Calculated properties

According to DFT-PBEsol, OsInO₄ (P2₁/c, monoclinic) has a net magnetic moment μ of 0.08 Bohr magnetons per atom.